Calculated properties

1. monoclinic CdZn5SSe5 (Pm): r2SCAN lowest zone-center optical phonon frequency (negative if imaginary) 39.80 cm^-1, ⟨ε∞⟩ 6.289, direction-averaged n(0) 2.508